{"compound": "α-cristobalite SiO2(101) with 4.9 single silanols per nm²", "system": "reaction O-Ta(NMe2)4* + H2O + H2O → O-Ta(NMe2)3(OH)* + HNMe2 + H2O (co-reactant's ligand exchange; following O-H* + Ta(NMe2)5 → O-Ta(NMe2)4* + HNMe2; the grafted Ta is bonded to one O of the surface), 1.63 nm² cell", "method": "transition-state theory on r²SCAN+rVV10", "remark": "this method missed its lab check on barriers; a barrierless path may exist; the products lie above the transition state", "log10(kf/s⁻¹) at 100 °C starting from the adsorbed pre-reaction complex": 10.1, "log10(kf/s⁻¹) at 200 °C starting from the adsorbed pre-reaction complex": 10.3, "log10(kf/s⁻¹) at 300 °C starting from the adsorbed pre-reaction complex": 10.4, "log10(kf/s⁻¹) at 400 °C starting from the adsorbed pre-reaction complex": 10.4}